DFT results

| formula | space group | case | theory | remark | calculated band gap [eV] | observed |
|---|---|---|---|---|---|---|
| SrAuBi | P63mc | - | optB86b-vdW | - | 0.0 | - |
| YNi4In | No. 216 | - | SCAN | - | 0.0 | - |
| Cr3Si-type V3Pt | - | - | GGA-PBEsol | - | 0.0 | band gap 0 eV (A15, a metal, no gap) |
| ScAlN2 | No. 26 | - | r2SCANh | - | 2.8 | - |
| Ti2Co2SiGe | No. 26 | 4/4 superlattice | HSE | - | 0.0 | - |
| strontium metasilicate | No. 221 | - | LC-ωPBE | - | 10.5 | - |
| copper(II) oxide | No. 131 | - | HSE | - | 0.0 | - |
| Ir2GaSn | No. 187 | - | GGA-PBEsol | - | 0.0 | - |
| Zr2InGa | No. 65 | - | HSE | - | 0.0 | - |
| ZrTaSTe3 | No. 156 | - | OFR2 | - | 0.0 | - |
| SrAuAs | No. 194 | - | M06-SX | - | 0.0 | - |
| Y2SnGe | Amm2 | 3 + 3 superlattice | HISS | - | 0.0 | - |
| ReSTe | F-43m | - | HSE12 | - | 0.7 | - |
| Al2SbAs | No. 164 | 2/2 superlattice | GGA-PBEsol | - | 0.0 | - |
| In3AsSb2 | No. 22 | - | HSE12 | - | 0.0 | - |
| Os4Al | No. 87 | - | optPBE-vdW | - | 0.0 | - |
| Mn2Cu5Ni5 | No. 25 | 1/1 superlattice | DFT-LDA | not the ground state | 0.0 | - |
| SnPbSb2O4ICl | No. 38 | 1/1 superlattice | B1WC | - | 2.6 | - |
| Sn6TeSe | Pmm2 | 2 + 2 superlattice | GGA-PBEsol | - | 0.0 | - |
| FeCo2Ir2ZnGa2 | P4mm | 1 + 1 superlattice | PBEsol+DMFT | - | 0.0 | - |
| BaSrCd2Bi2H2 | P4mm | 1 + 1 superlattice | GGA-PBEsol | - | 0.0 | - |
| CdI2-type zirconium(IV) telluride | - | - | HSE06+D3(BJ) | - | 0.0 | - |
| Ba3Sr3Sn2O2 | No. 166 | 1/1 superlattice | r2SCAN+D3(BJ) | - | 0.0 | - |
| zinc selenogallate | No. 111 | - | CAM-B3LYP | - | 4.6 | ZnGa2Se4 (phase not stated): band gap 2.2 eV (298 K, approximate) |